According to r2SCAN+SOC, KAlSeTe (I2_12_12_1) (+3.6% strain applied along the [010] axis) has a theoretical minimum vertical band gap of 2.817 eV.